Computed values

We ran HSE06 (relaxed in HSE06) on one added water molecule (whole or as two hydroxyls) in amorphous In-Ga oxide (In:Ga = 3:1) (mean over sites beside voids, Fermi level at the conduction band minimum, against water vapour) (remark: a learned potential made the glass; not checked against measurements, and a related check on crystals missed; without dispersion) and found that its energy of formation, q = 0, as an intact molecule is -0.22 eV.

We ran HSE06 on hydrogen interstitial near the heterointerface of an amorphous HfO2 film on amorphous Al2O3 (depth of 1.9 Å in amorphous Al2O3 from interface 1, 1 O neighbor(s) in charge state +1, 2 Al neighbor(s) in charge state -1, E_F = E_VBM of a-HfO2, referenced to molecular H2) (remark: one site in one model; not checked against measurements) and found that its formation energy of the +1 charge state is -3.53 eV.

We ran r2SCAN on hydrogen interstitial near the heterointerface of an amorphous La2O3 film on amorphous SiO2 (depth of 1.8 Å in amorphous La2O3 from interface 2, 1 O neighbor(s) in charge state +1, 3 La neighbor(s) in charge state -1, E_F = E_VBM of a-La2O3, referenced to molecular H2) (remark: one site in one model; not checked against measurements) and found that its formation energy of the -1 charge state is 2.20 eV.

We ran optB88-vdW//rev-vdW-DF2 on cyclo[CCHCHCHCH] adsorbed on the mixed Si/Ti termination of C54-TiSi2(131), axes labelled a < b < c (remark: the same calculation in rev-vdW-DF2 missed its lab check) and found that its reaction energy of formation from gaseous CH4 and gaseous H2 is 4.17 eV.

When CH3NHC adsorbed on Co/Si-terminated CoSi2(110) is calculated with r2SCAN+rVV10//rev-vdW-DF2 (remark: the same calculation in rev-vdW-DF2 missed its lab check), the E_form (ref. CH4(g), NH3(g), H2(g)) is 2.39 eV.

We ran HSE06+D3(BJ) on V_Se near the a-Al2O3/1L-WSe2 interface (1.6 Å into the monolayer WSe2 from interface 1, at a site bonded to 3 W, Fermi level at the VBM of monolayer WSe2, against trigonal Se) (remark: one site in one model; not checked against measurements) and found that its formation energy of the -1 charge state is 4.95 eV.

When Al(CH3CH(CH2)CH3)2Cp adsorbed on the Al/Ru-terminated RuAl(110) surface is calculated with rev-vdW-DF2 (remark: this method missed its lab check; an adsorbate's ring lies on the surface, and has nearly left its metal), the formation energy E_f with respect to Al(CH3CH(CH2)CH3)2Cp(g) is -3.45 eV and the formation energy w.r.t. Al(s) + CH4(g) + H2(g) is 7.45 eV.

When Co(PF3)4 adsorbed on the P-precovered (5.1 nm⁻²), Co/Si-terminated CoSi(100) surface (slab cell with a surface area of 1.56 nm²) is calculated with optB88-vdW//rev-vdW-DF2 (remark: the same calculation in rev-vdW-DF2 missed its lab check on clean surfaces; the surface itself rearranges), the formation energy relative to Co(s), HF(g), PH3(g) and H2(g) is -8.40 eV.